DFT results

Within a constant relaxation time in r²SCAN with spin-orbit coupling, TlCuSb2Te4 (Cmc2_1, orthorhombic) (temperature: 300) is found to have a Seebeck coefficient S at room temperature and zero doping of -151 uV/K.
Na2TlBi (Fm-3m) (temperature: 300) was studied in a constant relaxation time in r²SCAN with spin-orbit coupling, where its Seebeck coefficient S at room temperature and zero doping equals 52 uV/K.